tetragonal Be₂HgMgTe₄ [P4̄2m] by SCAN+rVV10 (remark: doubtful: the cell and its end members may not have kept one structure) => E_mix (ref. Be₃HgTe₄ and Mg₃HgTe₄, both P4̄3m) 20.34 meV atom⁻¹